DFT results

* Ti₂TaNbC₃ in R3m: DFT-PBEsol density of states N(E) averaged over approximately EF ± 0.2 eV 0.538 states/eV per atom
* ZrAg₄(110) surface in I4/m, 4.6-Å-thick slab: DFT-PBEsol density of states N(E) averaged over approximately EF ± 0.2 eV 0.705 states/eV per atom
* Nb₃WMo₆(100) surface in P2₁/m, 15.0-Å-thick slab: r2SCAN+SOC density of states N(E) averaged over approximately EF ± 0.2 eV 0.657 states/eV per atom
* Mg₂Au₃Bi(110) surface in P4/mmm, 9.4-Å-thick slab: HSE12s (remark: doubtful) density of states N(E) averaged over approximately EF ± 0.2 eV 0.273 states/eV per atom
* Mn₄GaC₂As in P-6m2: DFT-HSE06 density of states N(E) averaged over approximately EF ± 0.2 eV 0.301 states/eV per atom, spin polarization around the Fermi energy 0.08 %, largest local spin magnetic moment μ_spin 2.801 μ_B
* TiNb₂CN₂(110) surface in I4/mmm, 4.3-Å-thick slab: rev-vdW-DF2 (remark: doubtful) density of states N(E) averaged over approximately EF ± 0.2 eV 0.537 states/eV per atom
* WPt₈(001) surface in I4/mmm, 3.9-Å-thick slab: r2SCAN+SOC density of states N(E) averaged over approximately EF ± 0.2 eV 0.850 states/eV per atom
* CrIr₂(001) surface in Cmcm, 8.5-Å-thick slab: HSE12 density of states N(E) averaged over approximately EF ± 0.2 eV 0.651 states/eV per atom